Simulation summary

ordered K0.5Na0.5SnCl3 in No. 146, neutral Cl-site vacancy (V_Cl) (site 1 of 2), supercell of 30 atoms by TASK → net spin moment of the cell 1 μB, largest spin moment on one atom 0.400 μB
Sc2HfPd3Ge3 in Amm2 by DFT (PBEsol) → elastic Debye temperature 328.4 K